Simulation summary

compound & system & functional & remark & result \\
\hline
the aqueous cleavage of the Si-O bond of SiF3-OSi(NH2)3 (a cluster model of silicon oxynitride) by HF2⁻ & 3 further explicit waters, etchant at 1 mol/L, associative path & LC-ωPBE-D3(BJ)/SMD//B3LYP-D4 & this method missed its lab check; no saddle was found, so a constrained structure stands in for it & Gibbs energy of the first transition state relative to the separated reactants (Si-O forms and H transfer, 25 °C) 28.6 kJ/mol \\
Si–O bond cleavage in Si(OH)$_2$F-OSiH$_3$ (a cluster model of SiO$_2$) by H$_2$O$_2$ in aqueous solution with the reagent's O–O bond left intact & 3 further explicit waters, etchant at 1 mol/L, associative path & r2SCAN-D4/SMD//B3LYP-D4 & this method missed its lab check; in ωB97M-V/SMD it lies below a neighboring minimum, so is no barrier from that side & Gibbs energy of the first transition state relative to the separated reactants (Si-O forms and H transfer, 25 °C) 35.9 kJ/mol \\
aqueous-phase Si–H bond breaking induced by HF$_2$⁻ in the SiH(GeH$_3$)F–H cluster representing SiGe & 3 further explicit waters, etchant at 1 mol/L, associative path & ωB97M-V/C-PCM//B3LYP-D4 & this method missed its lab check; in ωB97M-V/SMD it lies below a neighboring minimum, so is no barrier from that side & Gibbs energy of the first transition state relative to the separated reactants (Si-F forms and H transfer, 25 °C) 26.4 kJ/mol \\
hydrolytic Si–O bond scission in water for the SiH(OH)$_2$–OSiH$_3$ cluster model of hydrogen silsesquioxane (HSQ) & 3 further explicit waters, in pure water, associative path & LC-ωPBE-D3(BJ)/SMD//B3LYP-D4 & this method missed its lab check; in ωB97M-V/SMD it lies below a neighboring minimum, so is no barrier from that side & Gibbs energy of the first transition state relative to the separated reactants (Si-O forms and 2 H transfers, 25 °C) 79.3 kJ/mol; Gibbs energy of the second transition state relative to the separated reactants (Si-O breaks and H transfer, 25 °C) 73.5 kJ/mol \\
the aqueous cleavage of the Ge-O bond of GeF3-OGe(OH)3 (a cluster model of GeO2) by H3PO4 & 3 further explicit waters, etchant at 1 mol/L, associative path & r2SCAN-D4/SMD//B3LYP-D4 & this method missed its lab check; no saddle was found, so a constrained structure stands in for it; in ωB97M-V/SMD it lies below a neighboring minimum, so is no barrier from that side & Gibbs energy of the first transition state relative to the separated reactants (Ge-O forms and H transfer, 25 °C) 7.3 kJ/mol \\
Si–O bond-breaking reaction of the SiO$_2$ model cluster SiF$_3$-OSiH$_3$ with HO$_2$⁻ (O–O bond retained) in water & 3 further explicit waters, etchant at 1 mol/L, associative path & DLPNO-CCSD(T)/CBS//B3LYP-D4 plus ωB97M-V/SMD solvation & this method missed its lab check; no saddle was found, so a constrained structure stands in for it; in ωB97M-V/SMD it lies below a neighboring minimum, so is no barrier from that side & Gibbs energy of the first transition state relative to the separated reactants (Si-O forms, 25 °C) 18.9 kJ/mol \\
aqueous Si–N bond cleavage in SiF$_3$-NHSiH$_3$ (Si3N4 cluster model) by H2O with the assistance of H$_3$PO$_4$ & 3 further explicit waters, etchant at 1 mol/L, associative path & PBE0-D3(BJ)/SMD//B3LYP-D4 & this method missed its lab check; no saddle was found, so a constrained structure stands in for it & Gibbs energy of the first transition state relative to the separated reactants (Si-O forms, 25 °C) 27.8 kJ/mol; Gibbs energy of the sixth transition state relative to the separated reactants (Si-N breaks, 25 °C) 1.5 kJ/mol \\
aqueous cleavage of the Ge-Ge bond of GeH2(GeH3)-GeH3 (a cluster model of germanium) by HO2⁻ (keeping its O-O bond) & 3 further explicit waters, etchant at 1 mol/L, direct path with no adduct & ωB97M-V/SMD//B3LYP-D4 & this method missed its lab check; no saddle was found, so a constrained structure stands in for it; a structure keeps a stray imaginary mode & Gibbs energy of the first transition state relative to the separated reactants (Ge-O forms and Ge-Ge breaks, 25 °C) 93.3 kJ/mol \\
aqueous Ga-N scission with H$_3$PO$_4$ as the etching species (Ga(OH)$_2$(H$_2$O)-NHGa(OH)$_2$(H$_2$O) cluster for GaN) & 3 further explicit waters, etchant at 1 mol/L, a path on which the metal first binds the new group & PBE0-D3(BJ)/SMD//B3LYP-D4 & this method missed its lab check; no saddle was found, so a constrained structure stands in for it; includes the metal's uptake of water; the metal may hold too few waters; forms with a further bridge, which can be much lower, were left out & Gibbs energy of the first transition state relative to the separated reactants (Ga-O forms, 25 °C) -19.2 kJ/mol \\
Ge–H oxidation in Ge(SiH$_3$)F$_2$–H (SiGe cluster model) by H$_2$O$_2$(aq) & 3 further explicit waters, etchant at 1 mol/L, multistep oxidation & ωB97M-V/C-PCM//B3LYP-D4 & this method missed its lab check; in ωB97M-V/SMD it lies below a neighboring minimum, so is no barrier from that side & Gibbs energy of the first transition state relative to the separated reactants (Ge-O forms and H transfer, 25 °C) 47.9 kJ/mol \\
aqueous Si–Ge oxidation reaction between H$_2$O$_2$ and the Si(GeH$_3$)$_2$F–GeH$_3$ molecular cluster model of SiGe & 3 further explicit waters, etchant at 1 mol/L, multistep oxidation & ωB97M-V/SMD//B3LYP-D4 & this method missed its lab check; in ωB97M-V/SMD it lies below a neighboring minimum, so is no barrier from that side & Gibbs energy of the first transition state relative to the separated reactants (Si-O forms and H transfer, 25 °C) 46.8 kJ/mol \\
water attack on cluster-modeled SiGe (Si(GeH$_3$)(OH)$_2$-GeH$_3$) with Si-Ge bond rupture in aqueous solution & 3 further explicit waters, in pure water, associative path & LC-ωPBE-D3(BJ)/SMD//B3LYP-D4 & this method missed its lab check; in ωB97M-V/SMD it lies below a neighboring minimum, so is no barrier from that side & Gibbs energy of the first transition state relative to the separated reactants (Si-O forms and H transfer, 25 °C) 75.4 kJ/mol; Gibbs energy of the third transition state relative to the separated reactants (H transfer, 25 °C) 57.8 kJ/mol \\
breaking of the germanium-germanium bond in GeF$_3$-GeH$_3$ (a molecular model of germanium) by the HF$_2$⁻ ion in water & 3 further explicit waters, etchant at 1 mol/L, associative path & PBE0-D3(BJ)/SMD//B3LYP-D4 & this method missed its lab check; no saddle was found, so a constrained structure stands in for it & Gibbs energy of the first transition state relative to the separated reactants (Ge-F forms, 25 °C) 36.1 kJ/mol \\
aqueous cleavage of the Sn-O bond of Sn(CH3)(OH)2-OSn(OH)2CH3 (a cluster model of a tin-oxo resist) by acetic acid & 3 further explicit waters, etchant at 1 mol/L, a path on which the metal first binds the new group & PBE0-D3(BJ)/SMD//B3LYP-D4 & this method missed its lab check; no saddle was found, so a constrained structure stands in for it; includes the metal's uptake of water; the metal may hold too few waters; forms with a further bridge, which can be much lower, were left out & Gibbs energy of the first transition state relative to the separated reactants (Sn-O forms, 25 °C) 4.6 kJ/mol; Gibbs energy of the second transition state relative to the separated reactants (Sn-O forms and Sn-O breaks, 25 °C) -1.6 kJ/mol \\
Ge–N bond scission in Ge(OH)$_3$-NH$_2$ (oxidized Ge nitride surface cluster) by aqueous HF in the presence of H$_3$O⁺ & 3 further explicit waters, etchant at 1 mol/L, its parts already together, associative path & ωB97M-V/SMD//B3LYP-D4 & this method missed its lab check; in ωB97M-V/SMD it lies below a neighboring minimum, so is no barrier from that side & Gibbs energy of the first transition state relative to the separated reactants (Ge-F forms and H transfer, 25 °C) -16.3 kJ/mol \\
aqueous cleavage of the As-O bond of As(OH)2-OAs(OH)2 (a cluster model of the native oxide of a III-V compound of As) by acid hydrolysis with H3O⁺ & 3 further explicit waters, etchant at 1 mol/L, associative path & LC-ωPBE-D3(BJ)/SMD//B3LYP-D4 & this method missed its lab check; in ωB97M-V/SMD it lies below a neighboring minimum, so is no barrier from that side; probably too high, as the hydronium must stay beside the bond & Gibbs energy of the first transition state relative to the separated reactants (As-O forms, 25 °C) 64.9 kJ/mol; Gibbs energy of the second transition state relative to the separated reactants (As-O breaks and H transfer, 25 °C) 59.5 kJ/mol \\
Si–O bond scission by the F⁻ ion in water for the SiH(OSiH$_3$)$_2$–OSiH$_3$ cluster model of hydrogen silsesquioxane (HSQ) & 3 further explicit waters, etchant at 1 mol/L, associative path & PBE0-D3(BJ)/SMD//B3LYP-D4 & this method missed its lab check; in ωB97M-V/SMD it lies below a neighboring minimum, so is no barrier from that side & Gibbs energy of the first transition state relative to the separated reactants (Si-F forms, 25 °C) 46.8 kJ/mol \\
reaction of the F⁻ anion with Si(OSiH$_3$)$_2$(OCH$_3$)–OSiH$_3$ (model compound for SiO$_2$) that cleaves the Si–O linkage in water & 3 further explicit waters, etchant at 1 mol/L, associative path & LC-ωPBE-D3(BJ)/SMD//B3LYP-D4 & this method missed its lab check; in ωB97M-V/SMD it lies below a neighboring minimum, so is no barrier from that side & Gibbs energy of the first transition state relative to the separated reactants (Si-F forms, 25 °C) 49.0 kJ/mol \\
aqueous reaction in which the HO$_2$⁻ anion oxidizes the germanium–silicon bond of the SiGe model cluster GeH(SiH$_3$)F-SiH$_3$ & 3 further explicit waters, etchant at 1 mol/L, multistep oxidation & ωB97M-V/C-PCM//B3LYP-D4 & this method missed its lab check; no saddle was found, so a constrained structure stands in for it & Gibbs energy of the first transition state relative to the separated reactants (Ge-O forms, 25 °C) 18.2 kJ/mol \\
acidic hydrolysis of Si(SiH$_3$)$_3$–Br (a cluster model for Si after halogen-based etching) at its Si–Br bond by H$_3$O⁺ in water & 3 further explicit waters, etchant at 1 mol/L, associative path & PBE0-D3(BJ)/SMD//B3LYP-D4 & this method missed its lab check; no saddle was found, so a constrained structure stands in for it; probably too high, as the hydronium must stay beside the bond & Gibbs energy of the first transition state relative to the separated reactants (Si-O forms, 25 °C) 63.6 kJ/mol; Gibbs energy of the second transition state relative to the separated reactants (Si-Br breaks and H transfer, 25 °C) 90.0 kJ/mol \\
Si–H oxidation in Si(GeH$_3$)$_2$(SiH$_3$)–H (SiGe cluster model) by H$_2$O$_2$(aq) & 3 further explicit waters, etchant at 1 mol/L, multistep oxidation & ωB97M-V/SMD//B3LYP-D4 & this method missed its lab check; in ωB97M-V/SMD it lies below a neighboring minimum, so is no barrier from that side & Gibbs energy of the first transition state relative to the separated reactants (Si-O forms and 2 H transfers, 25 °C) 102.6 kJ/mol \\
breaking of the Si–Br bond in SiH$_3$-Br by aqueous HF$_2$⁻ & 3 further explicit waters, etchant at 1 mol/L, associative path & r2SCAN-D4/SMD//B3LYP-D4 & this method missed its lab check; no saddle was found, so a constrained structure stands in for it; in ωB97M-V/SMD it lies below a neighboring minimum, so is no barrier from that side & Gibbs energy of the first transition state relative to the separated reactants (Si-F forms, 25 °C) 24.0 kJ/mol \\
Ge wet-etch step modeled by Ge-Ge cleavage of the Ge(OH)$_3$-GeH$_3$ cluster with HF in water & 3 further explicit waters, etchant at 1 mol/L, associative path & ωB97M-V/SMD//B3LYP-D4 & this method missed its lab check; in ωB97M-V/SMD it lies below a neighboring minimum, so is no barrier from that side & Gibbs energy of the first transition state relative to the separated reactants (Ge-F forms and H transfer, 25 °C) 43.7 kJ/mol; Gibbs energy of the second transition state relative to the separated reactants (Ge-Ge breaks, 25 °C) 155.7 kJ/mol; Gibbs energy of the third transition state relative to the separated reactants (H transfer, 25 °C) 143.5 kJ/mol \\
the aqueous cleavage of the Ge-O bond of Ge(OH)3-OGeH3 (a cluster model of GeO2) by H2O2 (keeping its O-O bond) & 3 further explicit waters, etchant at 1 mol/L, associative path & ωB97M-V/C-PCM//B3LYP-D4 & this method missed its lab check; the vibrations don't confirm a saddle & Gibbs energy of the first transition state relative to the separated reactants (Ge-O forms, 25 °C) 42.3 kJ/mol \\
aqueous cleavage of the Si-N bond of SiF2-NH in the ring SiF2NH(SiH2NH)2 (a cluster model of silicon nitride) by HF with H3O⁺ & 3 further explicit waters, etchant at 1 mol/L, its parts already together, associative path & LC-ωPBE-D3(BJ)/SMD//B3LYP-D4 & this method missed its lab check; in ωB97M-V/SMD it lies below a neighboring minimum, so is no barrier from that side & Gibbs energy of the first transition state relative to the separated reactants (Si-F forms and H transfer, 25 °C) 27.0 kJ/mol \\
reaction of the F⁻ anion with GeH$_2$(OH)–SiH$_3$ (model compound for SiGe) that cleaves the Ge–Si linkage in water & 3 further explicit waters, etchant at 1 mol/L, associative path & PBE0-D3(BJ)/SMD//B3LYP-D4 & this method missed its lab check; no saddle was found, so a constrained structure stands in for it & Gibbs energy of the first transition state relative to the separated reactants (Ge-F forms, 25 °C) 65.9 kJ/mol; Gibbs energy of the second transition state relative to the separated reactants (Ge-Si breaks, 25 °C) 136.5 kJ/mol \\
the aqueous cleavage of the As-O bond of As(OH)2-OAs(OH)2 (a cluster model of the native oxide of a III-V compound of As) by F⁻ & 3 further explicit waters, etchant at 1 mol/L, associative path & PBE0-D3(BJ)/SMD//B3LYP-D4 & this method missed its lab check; the vibrations don't confirm a saddle & Gibbs energy of the first transition state relative to the separated reactants (As-F forms, 25 °C) 56.2 kJ/mol \\
acid hydrolysis of the Si–O bond in the SiO$_2$ cluster model Si(OH)$_3$-OSi(OH)F$_2$ by aqueous H$_3$O⁺ & 3 further explicit waters, etchant at 1 mol/L, associative path & PBE0-D3(BJ)/SMD//B3LYP-D4 & this method missed its lab check; in ωB97M-V/SMD it lies below a neighboring minimum, so is no barrier from that side; probably too high, as the hydronium must stay beside the bond & Gibbs energy of the first transition state relative to the separated reactants (Si-O forms, 25 °C) 66.6 kJ/mol; Gibbs energy of the second transition state relative to the separated reactants (H transfer, 25 °C) 84.6 kJ/mol; Gibbs energy of the third transition state relative to the separated reactants (Si-O breaks and H transfer, 25 °C) 85.1 kJ/mol \\
breaking of the Si–H bond in SiF$_3$-H by aqueous OH⁻ & 3 further explicit waters, etchant at 1 mol/L, associative path & r2SCAN-D4/SMD//B3LYP-D4 & this method missed its lab check; no saddle was found, so a constrained structure stands in for it & Gibbs energy of the first transition state relative to the separated reactants (Si-O forms and H transfer, 25 °C) 29.7 kJ/mol \\
reaction of the F⁻ anion with Ge(OH)$_2$F–SiH$_3$ (model compound for SiGe) that cleaves the Ge–Si linkage in water & 3 further explicit waters, etchant at 1 mol/L, associative path & ωB97M-V/SMD//B3LYP-D4 & this method missed its lab check; in ωB97M-V/SMD it lies below a neighboring minimum, so is no barrier from that side & Gibbs energy of the first transition state relative to the separated reactants (Ge-F forms, 25 °C) 9.0 kJ/mol; Gibbs energy of the third transition state relative to the separated reactants (H transfer, 25 °C) 148.7 kJ/mol \\
the aqueous oxidation of the Ga-P bond of Ga(OH)2(H2O)-PH2 (a cluster model of GaP) by Br2 & 3 further explicit waters, etchant at 1 mol/L, multistep oxidation & r2SCAN-D4/SMD//B3LYP-D4 & this method missed its lab check; no saddle was found, so a constrained structure stands in for it; in ωB97M-V/SMD it lies below a neighboring minimum, so is no barrier from that side; includes the metal's uptake of water; the metal may hold too few waters & Gibbs energy of the first transition state relative to the separated reactants (P-Br forms and Br-Br breaks, 25 °C) -0.8 kJ/mol \\
aqueous-phase Ge–H bond breaking by the OH⁻ ion in GeH(GeH$_3$)$_2$-H (a molecular model of germanium) & 4 further explicit waters, etchant at 1 mol/L, direct path with no adduct & LC-ωPBE-D3(BJ)/SMD//B3LYP-D4 & this method missed its lab check; no saddle was found, so a constrained structure stands in for it & Gibbs energy of the first transition state relative to the separated reactants (Ge-O forms and Ge-H breaks, 25 °C) 123.8 kJ/mol \\